Calculated properties

- Mo$_{2}$VO$_{6}$ (molybdenum vanadium oxide) (P4$_{2}$/mnm, No. 136), neutral missing O atom (Va$_{\mathrm{O}}$) (site 1 of 2), 36-atom cell, μ$_{i}$ = μ$_{i}$(pure element): r2SCAN+rVV10 (remark: doubtful: it includes the strain energy of another functional's geometry) defect formation energy 5.31 eV
- Ga$_{4}$N$_{2}$PAs (Cm, No. 8), neutral N antisite on the P site (NP), 32 atoms per supercell: PBEsol N(E) within ~0.4 eV of E$_{F}$ 0.097 states/eV per atom
- ordered Ga$_{0.5}$Al$_{1.5}$NP(11-20) (P3m1, No. 156), thickness t = 8.7 Å: PET-OMAD-S (machine-learned potential) specific surface energy 0.53 J/m2
- Y2CrFe3Co2C2 (Fmmm): PET-OMat-S (machine-learned potential) formation energy -0.03 eV per atom
- MgBeZn2O4 (I-42m), (100) surface, 4.4 Å film: r2SCAN specific surface energy 2.91 J/m2
- MgMnF$_{4}$ (magnesium manganese fluoride) (C2/c, No. 15), (001) face, thickness t = 5.5 Å: r2SCAN+rVV10 (remark: doubtful: it includes the strain energy of another functional's geometry) specific surface energy 0.86 J/m2
- Ag2CuSnSe4 (I-4, #82), neutral Ag_i, 32-atom simulation cell, with respect to the elemental phases: LDA (remark: doubtful: it includes the strain energy of another functional's geometry) defect formation energy 0.13 eV
- In5Ga3Se6S2 (P3m1): PBEsol+D3 calculated maximum bandgap in the neighbourhood of the Fermi energy 0.530 eV, calculated energy gap between occupied and unoccupied states 0.530 eV